First-principles data

Compound & Space group & System & Method & Result \\
\hline
monoclinic Mg$_6$SeS$_5$ & C2/m, no. 12 & - & r²SCAN & density 2.95 g/cm³; energy above competing phases 9 meV/atom; cohesive energy 3.93 eV/atom \\
hexagonal Cu$_3$RhMg$_2$ & P6$_3$/mmc, no. 194 & - & r²SCAN & net magnetic moment 0.00 μB/atom \\
orthorhombic ordered Ga$_{0.5}$Al$_{0.5}$Te & Cmc2$_1$, no. 36 & - & r²SCAN+rVV10 & volume 31.2 Å³/atom \\
hexagonal NiTbP & P6$_3$/mmc, no. 194 & (11$\bar{2}$4) facet, spin-paired calculation & r²SCAN & work function 3.45 eV \\
hexagonal NbAlO$_3$ & P$\bar{6}$m2, no. 187 & - & r²SCAN & shear modulus 138 GPa; Young's modulus 350 GPa \\
monoclinic Pd$_5$Ni$_2$O$_{12}$ & P2/m, no. 10 & - & r²SCAN+U & largest atomic moment 1.67 μB; magnetisation 0.00 T; lead of parallel spins over the best other order -20 meV per magnetic atom \\
YbHf2N2 & R-3m & - & r²SCAN & formation energy -1.55 eV/atom \\
hexagonal Ni$_5$CoGe$_3$ & P6$_3$/mcm, no. 193 & (10$\bar{1}$0) facet & r²SCAN & work function 4.82 eV \\